{"formula": "copper aluminum gallium oxide (Cu₂AlGaO₄)", "sg": "P3̄m1, No. 164", "xc": "WC", "me* [mₑ]": 0.52}
{"formula": "Bi2Al4O9", "sg": "Pbam", "case": "-1% biaxial strain in the (001) plane", "xc": "PBEsol", "me* [mₑ]": 0.56}
{"formula": "AgPO₃ (silver(I) metaphosphate)", "sg": "R3m, No. 160", "xc": "WC", "me* [mₑ]": 0.42}
{"formula": "Ga2TeSe", "sg": "Cm", "xc": "optB88-vdW", "me* [mₑ]": 0.08}
{"formula": "K₂NaAsCl₆", "sg": "Fm3̄m, No. 225", "case": "external pressure of 1 GPa", "xc": "r2SCAN", "me* [mₑ]": 0.55}
{"formula": "magnesium zinc selenide (MgZn₂Se₃)", "sg": "Imm2, No. 44", "xc": "PBEsol", "me* [mₑ]": 0.12}
{"formula": "AlB3N4", "sg": "Imm2", "case": "at 3 GPa", "xc": "GLLB-SC", "me* [mₑ]": 0.69}
{"formula": "layered Li₂MnO₃", "sg": "C2/m, No. 12", "case": "+3% (001) biaxial strain, out-of-plane dimension fixed", "xc": "vdW-DF", "remark": "doubtful", "me* [mₑ]": 4.59}